When an additional Ar atom in a-WSi2 (in one cell, at the highest saddle of the easiest endless path, with nearby atoms W 2.53, Si 2.72, Si 2.76, W 2.78 Å away, without zero-point energy) is calculated with RPBE on rescaled r²SCAN geometries (remark: not checked against measurements; a site's energy may be too low, if the glass itself settled; a most stable site has a host atom moved to another place, and a lower one may have been missed; for H in metallic glasses such barriers are mostly above the measured ones; a learned potential made the glass), the diffusion activation energy E_D is 4.00 eV. We ran RPBE on rescaled r²SCAN geometries on an additional C atom in a-Ti35Al15N50 (mean over cells, without zero-point energy) (remark: not checked against measurements; the glass itself settled at a saddle, which makes this unsure; a most stable site has a host atom moved to another place, and a lower one may have been missed; a site's energy may be too low, if the glass itself settled; an unconverged hop may be higher; the glass itself settled at a site, which makes this unsure; for H in metallic glasses such barriers are mostly above the measured ones; a learned potential made the glass) and found that its diffusion activation energy E_D is 3.10 eV.